Simulation summary

DFT (r2SCAN) run on CaGa2Bi2 in R-3m finished: formation energy = -0.4 eV per atom
DFT (r2SCAN) run on V6O13 in C2/m finished: density = 3.95 g/cm³, energy above competing phases = -11 meV/atom, cohesive energy = 6.01 eV/atom, states at Fermi level = 0.23 per eV per atom [observed: density 3.9 g/cm³ (monoclinic)]
DFT-PBE run on K2ThAs2 in No. 164 finished: formation energy = -0.7 eV per atom
DFT (r2SCAN) run on SrCrO3 in No. 123 finished: largest atomic moment = 1.55 μB, magnetisation = 0.00 T, size of the spin polarisation at Fermi level = 0.0 %, lead of parallel spins over the best other order = -82 meV per magnetic atom [observed: SrCrO3 (tetragonal perovskite, P4/mmm): ordered moment 0.8 μB (for Cr, minority tetragonal phase)]
DFT (r2SCAN) run on Ta5W5Ge2C8 in R3m finished: volume = 12 Å³ per atom
PBEsol+DMFT at 600 K with a fixed double counting, paramagnetic run on Co9H in I4/mmm, double counting: fixed, kelvin: 600 finished: paramagnet's gap by DMFT = 0.0 eV, mass enhancement by DMFT = 2.3, electronic heat capacity coefficient γ by DMFT, per formula unit = 133.8 mJ/(mol K²), paramagnet's largest lasting local moment along one axis by DMFT = 0.8 μB, largest instantaneous local moment along one axis by DMFT = 1.65 μB
DFT-PBE run on NaBaBi in No. 189 finished: density = 5.43 g/cm³, energy above competing phases = -86 meV/atom, cohesive energy = 2.62 eV/atom
DFT (r2SCAN) run on Pd5CuBi4 in No. 25, no spin finished: shear modulus = 14 GPa, Young's modulus = 40 GPa